{"formula": "NaZr₂Ta₄Bi₂", "sg": "I4/mmm", "case": "(001) face", "xc": "r2SCAN meta-GGA", "electron work function [eV]": 1.93}